## one He atom on defective freestanding ML 1H-MoTe<sub>2</sub> (single Te vacancy in the top plane)
transition-state theory on RPBE-D3(0) on r2SCAN+rVV10 geometries results
remark: not checked against measurements; rough, by a factor of ten or more; no tunnelling
log10 of the permeation rate per pore in s⁻¹ from the gas at 1 bar and 25 °C: -61.3
log10 of the permeation rate per pore in s⁻¹ from the gas at 1 bar and 400 °C: -23.4

## one Si atom on free-standing monolayer 1H-WSe<sub>2</sub> with a double Se vacancy spanning both faces at minimum separation
transition-state theory on HSE06-D3(BJ) on r2SCAN+rVV10 geometries results
remark: not checked against measurements; bonds of the sheet break open; only between two bound sites, not for getting free; leaving the opening costs more; rough, by a factor of ten or more; no tunnelling
log10 of the rate constant in s⁻¹ for crossing the barrier through the sheet from the landing site at 25 °C: -17.2
log10 of the rate constant in s⁻¹ for crossing the barrier through the sheet from the landing site at 400 °C: -0.4

## one P atom on suspended h-BN monolayer with 6 O atoms substituted at the rim of a four-atom vacancy made of one N and its three neighbours
transition-state theory on RPBE-D3(0) on r2SCAN+rVV10 geometries results
remark: not checked against measurements; the atom probably desorbs more easily than it passes; assumes that the spin changes freely; rough, by a factor of ten or more; no tunnelling
log10 of the rate constant in s⁻¹ for crossing the barrier through the sheet from the landing site at 25 °C: -25.6
log10 of the rate constant in s⁻¹ for crossing the barrier through the sheet from the landing site at 400 °C: -5.3

## one Ar atom on free-standing graphene with a trivacancy
transition-state theory on RPBE-D3(0) on r2SCAN+rVV10 geometries results
remark: not checked against measurements; assumes that the spin changes freely; rough, by a factor of ten or more; no tunnelling
log10 of the permeation rate per pore in s⁻¹ from the gas at 1 bar and 25 °C: -86.0
log10 of the permeation rate per pore in s⁻¹ from the gas at 1 bar and 400 °C: -35.0

## one Br atom on free-standing monolayer 1H-WS2 with two S vacancies, one in each face and as close as they can be
transition-state theory on HSE06-D3(BJ) on r2SCAN+rVV10 geometries results
remark: not checked against measurements; bonds of the sheet break open; new bonds form within the sheet; an electronic state is unsure; the atom probably desorbs more easily than it passes; rough, by a factor of ten or more; no tunnelling
log10 of the rate constant in s⁻¹ for crossing the barrier through the sheet from the landing site at 25 °C: -61.8
log10 of the rate constant in s⁻¹ for crossing the barrier through the sheet from the landing site at 400 °C: -20.5

## one NO molecule on monolayer h-BN (free-standing) with a bicyclic 10-atom pore, one H on each of its 8 edge atoms, the two faces of the relaxed defect are inequivalent, one labelled upper
transition-state theory on r2SCAN+rVV10 results
remark: not checked against measurements; rough, by a factor of ten or more; no tunnelling
log10 of the permeation rate per pore in s⁻¹ from the gas at 1 bar and 25 °C: 4.4
per-pore permeation prefactor as log₁₀(A/s⁻¹), from the free gas at 25 °C and 1 bar: 5.4
log10 of the permeation rate per pore in s⁻¹ from the gas at 1 bar and 400 °C: 5.5
per-pore permeation prefactor as log₁₀(A/s⁻¹), from the free gas at 400 °C and 1 bar: 5.9